First-principles data

| Formula | Symmetry | Functional | Remark | Formation energy per atom [eV atom⁻¹] |
|---|---|---|---|---|
| MoNb3C2N2 | P4/mmm | r2SCAN+SOC | - | -0.7 |
| SrCa$_{2}$PbSe$_{4}$ | P2/m | PET-MAD-S 1.6 (machine-learned potential) | - | -1.9 |
| TiIrCoAl | F$\bar{4}$3m | RPA@PBEsol | doubtful: it includes the strain energy of another functional's geometry | -0.8 |
| AuGeTaO5 | C2/c | PBEsol | - | -1.7 |
| Nb4CN3 | P-3m1 | PBEsol | - | -1.1 |
| Pd$_{5}$Si | R32 | SCAN+rVV10 | - | -0.3 |
| ScTiPt$_{2}$ | Pmma | rMS-RPBEl | doubtful: it includes the strain energy of another functional's geometry | -1.1 |
| K$_{2}$YSbTe$_{4}$ | P2/m | r2SCAN | - | -1.1 |
| VFe$_{4}$AlPb$_{2}$ | R$\bar{3}$m | HSE06 | doubtful: it includes the strain energy of another functional's geometry | 0.9 |
| LiInO$_{2}$ | I$\bar{4}$2d | MACE-MPA-0 (machine-learned potential) | - | -1.8 |
| Sc$_{3}$IrGaAl$_{2}$Ge$_{2}$ | Amm2 | HSE06 | doubtful: it includes the strain energy of another functional's geometry | -1.0 |
| Tl$_{4}$CuAg$_{3}$S$_{4}$ | I$\bar{4}$2m | rVV10 | - | -0.3 |